Simulation summary

Crystal & Case & Functional & Remark & Stable charge across the gap of Al0.25Ga0.75N [e] \\
\hline
nitrogen vacancy with an added oxygen atom near the interface of Al$_{2}$O$_{3}$ deposited on Al$_{0.25}$Ga$_{0.75}$N(0001) & at a depth of 1.5 Å in Al$_{0.25}$Ga$_{0.75}$N, measured from interface 1 between its Ga face (0001) and Al$_{2}$O$_{3}$ & r2SCAN & one site in one model; shallow levels aren't counted & 1 \\
near-interface N vacancy complexed with 2 F atoms for Si$_{3}$N$_{4}$ on the polar faces of Al$_{0.25}$Ga$_{0.75}$N & amorphous Si$_{3}$N$_{4}$ on Al$_{0.25}$Ga$_{0.75}$N(0001) (metal polarity), interface 1, 1.2 Å into the Si$_{3}$N$_{4}$ & HISS & one site in one model; shallow levels aren't counted & 1 \\